DFT results

Formula, Case, Method, Remark, Result
unsupported 5-cation-layer (111) slab cleaved from ferroelectric o-ZrO2 (Pca21), "polarization along c, 2 OH⁻ adsorbed on the positive surface and 2 H⁺ on the negative surface per 46 Å² cell", PBEsol on r2SCAN+rVV10 geometries, not checked against measurements; includes the effect of the field from its faces' net charge, "surface excess energy per unit area relative to the parent crystal and gaseous H2O at 0 K, averaged over both sides 0.685 J m⁻²; E_rel w.r.t. monoclinic P21/c bulk and H2O(g) at 0 K 248.0 meV per cation; ΔE per surface charge pair added by H2O uptake, vs. the bare slab (negative if favorable) -1.731 eV"
unsupported 4-cation-layer (001) slab cleaved from ferroelectric o-HfO2 (Pca21), "polar axis ∥ c, 1×2 cell (52 Å²), 1 O²⁻ per cell adsorbed on the (+) face and as many removed from the (−) face, signs from as-cut P", r2SCAN on r2SCAN+rVV10 geometries, "not checked against measurements; the film left that phase as it relaxed, and what it became depends on the search", slab energy in excess of the bulk crystal divided by the total area of both surfaces 1.724 J m⁻²; energy measured from that of the bulk P21/c monoclinic structure 766.7 meV per cation; ΔE_vac (P+ surface minus P− surface) 0.29 eV
a free-standing (111) film of 3 cation layers cut from polar orthorhombic (Pca21) Hf0.5Zr0.5O2, "polar axis c, Hf and Zr in alternate planes, bare", one-shot HSE06 on r2SCAN+rVV10 orbitals and geometries, not checked against measurements; includes the effect of the field from its faces' net charge, slab energy in excess of the bulk crystal divided by the total area of both surfaces 1.237 J m⁻²; energy measured from that of the bulk P21/c monoclinic structure 650.3 meV per cation